First-principles data

- Pb16HgZr15O48 (R3): HSE E_f -2.40 eV/atom
- Li2CdSiS4 (Pmn21): r²SCAN+rVV10 E_f -1.14 eV/atom
- TiTa3Co8Ga3Si (Pm-3m): r²SCAN E_f -0.43 eV/atom
- Sm2Os3Zn (P63/mmc): r²SCAN E_f -0.22 eV/atom
- PbCu16Al16Te15S16 (P1): B3LYP E_f -0.78 eV/atom
- Mg5Rh2Pd (I4/mmm): r²SCAN E_f -0.43 eV/atom
- Lu2W3O12 (Ia-3d): r²SCAN E_f -2.79 eV/atom
- NbCoGe (Pnma): r²SCAN E_f -0.42 eV/atom
- Ba3Sr(O2)4 (R-3): r²SCAN+rVV10 E_f -1.99 eV/atom
- La6Mg20In3 (R-3m): r²SCAN E_f -0.21 eV/atom
- Ca4HfN4 (P-1): r²SCAN E_f -1.35 eV/atom
- Mg6Zn4In3Te14 (P-3m1): r²SCAN+rVV10 E_f -0.67 eV/atom
- Zr3Ni3Sb4 (I-43d): r²SCAN E_f -0.71 eV/atom
- ZrAl12 (R-3): r²SCAN E_f -0.09 eV/atom
- CaLu2HfSe6 (Cmcm): r²SCAN E_f -1.96 eV/atom
- Ti4O5 (I4/m): r²SCAN E_f -2.95 eV/atom